DFT results

LiNi2Sn(110) surface (Fm-3m), 6.4 Å thick
functional: GGA-PBE
surface energy: 1.07 J/m2

WMoSSe3 (P3m1), neutral molybdenum-on-sulfur antisite defect (Mo_S), 24-atom cell, chemical potentials of the pure elements
functional: rev-vdW-DF2
formation energy: 5.46 eV

Ga-I(010) surface, 3.9 Å thick
functional: GGA-PBE
remark: doubtful
density of states within about 0.2 eV of the Fermi level: 0.370 states/eV per atom

Zn2SeTe (P3m1), (11-20) surface, 10.3 Å film
functional: SCAN
electron affinity: 3.50 eV

WAs2 (C2/m), (110) surface, 6.2 Å film
functional: GGA-PBE
mean distance to the nearest neighbour: 2.550 Å
distance between the film's outermost nuclei: 5.360 Å
shortest distance between two atoms: 2.526 Å

K2Se3 (Cmc21)
functional: PET-MAD-S 1.6 (machine-learned potential)
formation energy: -0.97 eV/atom

PbSiGe2 (P3m1)
functional: MACE-MPA-0 (machine-learned potential)
volume: 26.9 Å³/atom

C1b MnPtSb
functional: BLYP
density of states within about 0.2 eV of the Fermi level: 0.283 states/eV per atom
mean Fermi velocity: 7.186 10⁵ m/s
spin polarisation near the Fermi level: 82.34 %
largest spin moment on one atom: 3.811 μB
expt.: ordered moment = 4.02 μB (half-Heusler, for Mn, spin moment only, XMCD sum rules)

Ta3W3N4 (P4mm), O substituting for N (site 4 of 4), 12.5% O
functional: r²SCAN
density of states within about 0.4 eV of the Fermi level: 0.286 states/eV per atom

In2AlP2As (P3m1)
functional: GGA-PBE
formation energy: -0.32 eV/atom

ZnSnSb2(001) surface (P-4m2), 9.4 Å thick
functional: PBE+D3(BJ)
remark: doubtful
density of states within about 0.2 eV of the Fermi level: 0.193 states/eV per atom

SiGe (I-4m2), neutral Ge vacancy (next to 2 Ge and 2 Si), 30-atom cell, Si-rich
functional: GGA-PBEsol
formation energy: 2.95 eV